formula & symmetry & system & method & V/N [Å^3/atom] \\
\hline
CoV & Pm-3m & - & PBEsol & 11.7 \\
Ag1 Cu1 Ga2 Se4 & I-42m & - & PBEsol & 22.9 \\
V2CGe & R3m & - & PBEsol & 11.5 \\
Cu2 La1 O4 Y1 & P-3m1 & - & PBEsol & 16.4 \\
AgSnGaF6 & P312 & -3% biaxial strain in the (11-20) plane & PBEsol & 14.9 \\
Pt8Ni2ZnHg & I4/mmm & - & r²SCAN & 14.8 \\
Ba3 O9 Ti2 Zr1 & P-3m1 & - & PBEsol & 13.2 \\
beta-NaFeO2-type MgSiN2 & - & ε_biax = +1.6% in the (001) plane & r²SCAN & 10.8 \\
Ir2 Pt1 & I4/mmm & - & optB88-vdW & 15.0 \\
ordered Ti3In0.5Ga0.5N & Fm-3m & - & r²SCAN & 14.2 \\
ordered RbLiTe0.5Se0.5 & Imma & +2% [001] uniaxial strain & HSE06 & 30.0 \\
Bi1 O1 Te1 & I4/mmm & - & PBEsol & 23.2 \\